DFT results

Ti3NiZnMgO9 (space group P3); r2SCAN+U and HSE06; maximum polar-mode LO frequency ωLO: 801 cm^-1
MgZnTeSe (space group R3m); r2SCAN and r2SCAN+rVV10; maximum polar-mode LO frequency ωLO: 305 cm^-1